{"compound": "Ga₂Cr₄HfMg", "space_group": "P4/mmm", "method": "HSE06", "calculated band gap [eV]": 0.67}
{"compound": "SnHfOs₂", "space_group": "Fm3̄m", "method": "PBE, averaged at 300 K", "mean hole mass [mₑ]": 0.131}
{"compound": "AcLaO₃", "space_group": "P3m1", "method": "r²SCAN", "volume [Å³/atom]": 17.4}
{"compound": "Ba2FeTaO6", "space_group": "P4/mmm", "method": "r²SCAN", "density-of-states mass of the electrons [mₑ]": 1.34, "electron mass in the lightest direction [mₑ]": 0.31, "electrons' distance to the next band at their edge [eV]": 0.51, "density-of-states mass of the holes [mₑ]": 2.84, "hole mass in the lightest direction [mₑ]": 0.47, "holes' distance to the next band at their edge [eV]": 1.05}
{"compound": "Li2TiGeO5", "space_group": "P1", "system": "gap: G0W0", "method": "the Bethe-Salpeter equation (on r2SCAN's bands)", "binding energy of the lowest singlet exciton by the Bethe-Salpeter equation [eV]": 2.292, "height of the first bright exciton above the lowest singlet [meV]": 799, "separation of the lowest singlet from the first that isn't dark [meV]": 0.000, "total oscillator strength of the first bright exciton [per nm³]": 0.11, "best-polarised oscillator strength of the first bright exciton [per nm³]": 0.3, "height of the lowest singlet exciton above the lowest triplet [meV]": 187.0}
{"compound": "RhKCs₂Cl₆", "space_group": "Fm3̄m", "method": "r2SCAN+rVV10", "net magnetic moment [μB/atom]": 0.00}
{"compound": "CdSr₂Si₂O₇", "space_group": "P4̄2₁m", "method": "r²SCAN", "density [g/cm³]": 4.26, "energy above competing phases [meV/atom]": 11, "cohesive energy [eV/atom]": 5.75}
{"compound": "ScMgBaF₇", "space_group": "Amm2", "method": "HSE06", "calculated band gap [eV]": 8.28}